Task: estimate the r²SCAN result for Mg4FeH6 (space group Cmmm).
Answer: volume 10 A^3/atom

Task: estimate the r²SCAN result for TiFeCoSn (space group P4/nmm).
Answer: ρ 8.28 g cm⁻³, cohesive energy 4.58 eV/atom and density of states at the Fermi energy 0.359 per eV per atom